Calculated properties

According to RPBE, the Mo monomer on Co(0001) with a quarter of the first-layer atoms replaced by Pb (remark: not checked against measurements; the adatom is metastable, as it's lower once it enters or rearranges the surface; the added element's arrangement is assumed) has an Ea for hopping along the fast-diffusion direction of 1.010 eV and an exchange diffusion barrier with a surface atom of 0.984 eV. At the PBEsol level, randomly placed B atoms on Si sites in CoSi2 [Fm-3m] (12.1 per 100 lattice sites, or 18% of the Si sites) (remark: many defects may have changed form on relaxing) shows a density of states at the Fermi level of 0.32 states/(eV atom). At the HSE06 on r2SCAN geometries level, an O atom (bonded to 1 In, 1 Ga and 2 Zn; 3.44 Å from the defect) at interstitial H (charge -1; as a hydroxyl; nearest metals Zn at 2.6 Å, In at 2.8 Å, Ga at 2.9 Å, Ga at 2.9 Å and In at 3.1 Å) in underdense amorphous InGaZnO4 of density 5.53 g/cm³ (remark: such values missed their lab check; a learned potential made the glass; it may ionize in a larger cell; metals trap two of the electrons, and in HSE06 such forms are almost never as stable as charge +1) shows a ¹⁷O quadrupole coupling constant (C_Q) of -3.68 MHz. At the r2SCAN ΔSCF on r2SCAN+rVV10 geometries level, a C atom (bonded to 2 H, N and C) of intact adsorbed BuNH2 on bare Mo(110) (coverage 0.89 per nm²) (remark: its lab check passed, but had no case like this) shows a BE(C 1s) relative to the Fermi edge with single-line experimental calibration of 286.10 eV.